Simulation summary

Formula	Symmetry	Functional	Result
FeNb5O14	C2/m	r²SCAN	density 4.54 g cm⁻³; decomposition energy (negative if stable) 45 meV atom⁻¹; E_coh per atom 6.53 eV/atom
Mo3SnSiN5	#147	r2SCAN+rVV10	density 6.46 g cm⁻³; decomposition energy (negative if stable) 47 meV atom⁻¹